La₂N₂S in C2/c, #15 was studied in r²SCAN+rVV10, where its r2SCAN phonon thermal conductivity in the a direction at 300 K from Boltzmann transport theory equals 3.90 W/m·K, its lattice thermal conductivity along the b axis at 300 K (BTE, r2SCAN) equals 4.18 W/m·K, its phonon thermal conductivity along the c axis at 300 K from r2SCAN Boltzmann transport calculations equals 4.32 W/m·K, its phonon mean free path at which the normalized cumulative κL reaches 0.5 (BTE with r2SCAN, T = 300 K) equals 36.0 nm, its directionally averaged lattice thermal conductivity κl at 300 K for a monoisotopic composition (Peierls–Boltzmann equation, r2SCAN) equals 4.20 W/m·K and its fractional four-phonon contribution to the inverse lifetime of heat-carrying phonons at 300 K from Boltzmann transport theory at the r2SCAN level equals 4.8 %.
1:2 ordered perovskite Ba₃MgNb₂O₉ was studied in r2SCAN meta-GGA, where its r2SCAN phonon thermal conductivity in the a direction at 300 K from Boltzmann transport theory equals 5.31 W/m·K, its lattice thermal conductivity along the b axis at 300 K (BTE, r2SCAN) equals 5.31 W/m·K, its phonon thermal conductivity along the c axis at 300 K from r2SCAN Boltzmann transport calculations equals 4.87 W/m·K, its phonon mean free path at which the normalized cumulative κL reaches 0.5 (BTE with r2SCAN, T = 300 K) equals 33.8 nm, its directionally averaged lattice thermal conductivity κl at 300 K for a monoisotopic composition (Peierls–Boltzmann equation, r2SCAN) equals 5.18 W/m·K and its fractional four-phonon contribution to the inverse lifetime of heat-carrying phonons at 300 K from Boltzmann transport theory at the r2SCAN level equals 6.0 %.